Tricarbonyl(trimethylenemethane)ruthenium adsorbed on a full inhibitor layer of butanoic acid (bound by nPrCOOH + OH* → C4H7O2* + H2O; 3.4 per nm²), less one molecule per cell, on a-SiO2 (4.1 OH/nm²) (lateral cell area 1.45 nm², under 10 Pa of gas) was studied in transition-state theory on optB88-vdW//r²SCAN+rVV10 (remark: not checked against measurements; one patch of a glass that a learned potential made; the slab has a lower form; with estimated vibrations), where its log₁₀ of the equilibrium fractional surface coverage of the undissociated molecule at 250 °C, reactions excluded equals -6.8.